Simulation summary

| Crystal | Symmetry | Theory | Mean density of states in a window of roughly ±0.4 eV centred on EF [states/eV per atom] |
|---|---|---|---|
| Mg2Sc3Cu | P4/mmm, no. 123 | r2SCAN | 0.851 |